Computed values

Q: What does PET-OMat-S (machine-learned potential) give for a lutetium atom occupying an yttrium lattice site (site 1 of 3) in hexagonal Y7Rh3 [No. 186] (1 out of 28)?
A: The energy of substitution is -0.1 eV.

Q: What does PET-OMat-S (machine-learned potential) give for an indium atom occupying a vanadium lattice site (6-fold site) in tetragonal V3B2 [No. 127] (1 out of 18)?
A: The energy of substitution is 4.7 eV.

Task: estimate the DFT-PBEsol result for a lutetium atom occupying an yttrium lattice site (17-fold site) in tetragonal YSi3 [No. 139] (1 out of 8).
Answer: energy of substitution 0.3 eV

Task: estimate the DFT-PBEsol result for a cobalt atom occupying a silicon lattice site (site 4 of 7) in orthorhombic SnGe2Si7 [No. 44] (1 out of 35).
Answer: energy of substitution 1.1 eV

Task: estimate the DFT-r2SCAN result for an yttrium atom occupying an indium lattice site in Bi2Te3-type indium sesquitelluride [No. 166] (1 out of 14) (remark: doubtful: it includes the strain energy of another functional's geometry).
Answer: energy of substitution -3.3 eV

Q: What does PET-OMAD-S (machine-learned potential) give for a tantalum atom occupying a scandium lattice site (4-fold site) in orthorhombic Sc5Si2Sb [No. 69] (1 out of 20)?
A: The energy of substitution is 0.6 eV.

Task: estimate the DFT-r2SCAN result for a bismuth atom occupying a phosphorus lattice site in orthorhombic K2AuP [No. 63] (1 out of 8).
Answer: energy of substitution 0.5 eV

Q: What does DFT-r2SCAN give for a potassium atom occupying a rubidium lattice site in cubic Rb2LiInF6 [No. 225] (1 out of 8)?
A: The energy of substitution is 0.0 eV.

Q: What does DFT-HSE06 give for a tin atom occupying an arsenic lattice site in orthorhombic Pt5NiAs [No. 47] (1 out of 4) (remark: doubtful: it includes the strain energy of another functional's geometry)?
A: The energy of substitution is -0.3 eV.

Q: What does vdW-DF3-opt1 give for a chlorine atom occupying a fluorine lattice site (site 1 of 2) in monoclinic In2TiF6 [No. 12] (1 out of 18) (remark: doubtful: it includes the strain energy of another functional's geometry)?
A: The energy of substitution is 2.3 eV.

Q: What does DFT-r2SCAN give for a gold atom occupying a copper lattice site in tetragonal WPt6Cu [No. 123] (1 out of 4)?
A: The energy of substitution is 0.7 eV.

Task: estimate the PET-MAD-S 1.6 (machine-learned potential) result for a tantalum atom occupying a zirconium lattice site in tetragonal ZrIr2 [No. 141] (1 out of 8).
Answer: energy of substitution 0.4 eV

Q: What does SCAN+rVV10 give for a tin atom occupying an arsenic lattice site (site 1 of 2) in orthorhombic Ga4As3Sb [No. 25] (1 out of 12) (remark: doubtful: it includes the strain energy of another functional's geometry)?
A: The energy of substitution is 1.2 eV.

Task: estimate the DFT-r2SCAN result for Ca substituting for Na (site 2 of 2) in Na2CdSnS4 [I-4] (1 in 8).
Answer: energy of substitution -0.5 eV

Task: estimate the DFT-PBEsol result for an oxygen atom occupying a nitrogen lattice site (next to 1 Hf and 5 Ti) in triclinic HfTi5N4 [No. 2] (1 out of 12).
Answer: energy of substitution -1.1 eV

Q: What does DFT (LDA) give for B substituting for Si (next to 2 Ge and 2 Si) in SnGe3Si6 [I-4m2] (1 in 30) (remark: doubtful: it includes the strain energy of another functional's geometry)?
A: The energy of substitution is 0.7 eV.